First-principles data

formula, symmetry, theory, result
La3Te4Br, #62, r²SCAN+rVV10, elastic constant C11 92.4 GPa; elastic constant C12 38.4 GPa; elastic constant C13 37.8 GPa; elastic constant C22 95.9 GPa; elastic constant C23 36.8 GPa; elastic constant C33 94.4 GPa
Ca2MgSi2O7, #14, r2SCAN, elastic constant C11 101 GPa; elastic constant C12 12.4 GPa; elastic constant C13 66.7 GPa; elastic constant C22 132 GPa; elastic constant C23 49.0 GPa; elastic constant C33 180 GPa
BiGa2AlSe6, #15, r²SCAN+rVV10, elastic constant C11 22.5 GPa; elastic constant C12 9.1 GPa; elastic constant C13 14.6 GPa; elastic constant C22 37.4 GPa; elastic constant C23 18.3 GPa; elastic constant C33 44.3 GPa
CaCuAl, #57, r2SCAN, elastic constant C11 97.3 GPa; elastic constant C12 38.5 GPa; elastic constant C13 27.2 GPa; elastic constant C22 110 GPa; elastic constant C23 55.2 GPa; elastic constant C33 103 GPa
Ca3Ni4Al2, #12, r2SCAN, elastic constant C46 5.5 GPa
Sr2CoRhSi2, P-4m2, r²SCAN+rVV10, elastic constant C11 134 GPa; elastic constant C12 39.0 GPa; elastic constant C13 20.4 GPa; elastic constant C33 35.5 GPa; elastic constant C44 21.6 GPa; elastic constant C66 66.5 GPa
Ca2ScZrO6, #14, r2SCAN, elastic constant C44 59.7 GPa; elastic constant C55 50.1 GPa; elastic constant C66 73.2 GPa; elastic constant C15 0.5 GPa; elastic constant C25 5.1 GPa; elastic constant C35 -1.1 GPa
RbBaMnO4, #62, r²SCAN+U, elastic constant C44 14.4 GPa; elastic constant C55 26.7 GPa; elastic constant C66 27.4 GPa